First-principles data

According to LAK, Mg$_3$AlSc$_2$Cd$_2$ (space group Immm) (remark: doubtful: it includes the strain energy of another functional's geometry) has an energy of mixing ΔE$_{mix}$ (reference states: Mg$_2$ScCd and Al$_2$ScCd, both in space group I4/mmm) of -22.64 meV per atom. At the r2SCAN level, Cl substituting for F (site 3 of 4) in NaVF4 (space group P21/c) (1 in 32) shows a substitution energy E$_{sub}$ of 2.72 eV. At the HSE06 level, Fe$_7$Ni$_3$(100) surface (space group C2/m) (18.8 Å slab) shows a mean density of states in a window of roughly ±0.2 eV centred on E$_F$ of 0.353 states/eV per atom, a spin polarization near the Fermi level of -38.36 % and a largest atomic spin magnetic moment of 3.370 μ_B. According to r2SCAN+rVV10, V$_{\mathrm{Mn}}$ (q = 0) in MnHfF$_6$ (space group Fm$\bar{3}$m) (supercell of 32 atoms) has a total spin moment m$_s$ of the cell of 13 μ_B and a largest atomic spin magnetic moment of 3.860 μ_B.